First-principles data

With r2SCAN, we obtain for HgV2O6 (Pbcn) a formation energy from the elements of -2.02 eV/atom.

Calculations on ScZr3N5 (Pnma) with r2SCAN yield a formation energy from the elements of -1.84 eV/atom.

Calculations on TcAu2Tl5 (I4/mcm) with r2SCAN yield a formation energy from the elements of 0.27 eV/atom.

With r2SCAN+rVV10, we obtain for BiCu4O3 (Cc) a formation energy from the elements of -0.67 eV/atom.

Calculations on Ca3TbAlTi3O12 (Pc) with B3LYP yield a formation energy from the elements of -3.49 eV/atom.

Calculations on ordered FeGe0.75Si0.25 (R3) with r2SCAN yield a formation energy from the elements of 0.04 eV/atom.

Calculations on Rb2KZrTeBrF4 (I4mm) with r2SCAN yield a formation energy from the elements of -2.83 eV/atom.

With r2SCAN+U, we obtain for Mg2(CO3)F2 (C2/c) a formation energy from the elements of -2.87 eV/atom.

With r2SCAN+U, we obtain for CuNiHfO4 (P-1) a formation energy from the elements of -2.19 eV/atom.

With r2SCAN+U, we obtain for La2TbTiO6 (P21/c) a formation energy from the elements of -3.68 eV/atom.

Calculations on Mo2NF3 (Amm2) with r2SCAN+U yield a formation energy from the elements of -1.65 eV/atom.

With r2SCAN, we obtain for SrCuMoN3 (P21/c) (no spin) a formation energy from the elements of -0.61 eV/atom.

Calculations on Cs5KAsI3 (P21/c) with r2SCAN yield a formation energy from the elements of -1.22 eV/atom.

Calculations on Mg2FeReO6 (R3) with r2SCAN+U yield a formation energy from the elements of -2.24 eV/atom.

With r2SCAN+U, we obtain for HfTi2O5 (Cmc21) a formation energy from the elements of -3.39 eV/atom.

With r2SCAN+rVV10, we obtain for AlSbSiO6 (P312) a formation energy from the elements of -2.54 eV/atom.

With r2SCAN, we obtain for Al3B2 (R-3m) a formation energy from the elements of 0.02 eV/atom.

Calculations on WMn3Al4Si4 (C2) with r2SCAN yield a formation energy from the elements of -0.23 eV/atom.

Calculations on Ti2V2O7 (C2/m) with r2SCAN+U yield a formation energy from the elements of -2.86 eV/atom.

Calculations on GaRhWO6 (P42nm) with r2SCANh yield a formation energy from the elements of -1.85 eV/atom.

Calculations on BCN (P-3m1) with r2SCAN yield a formation energy from the elements of -0.55 eV/atom.

With r2SCAN, we obtain for MgRu (P21) a formation energy from the elements of -0.07 eV/atom.

Calculations on Hf3P2S3 (Cmcm) with r2SCAN+rVV10 yield a formation energy from the elements of -1.39 eV/atom.

With r2SCAN+rVV10, we obtain for GeIrF8 (C2) a formation energy from the elements of -2.07 eV/atom.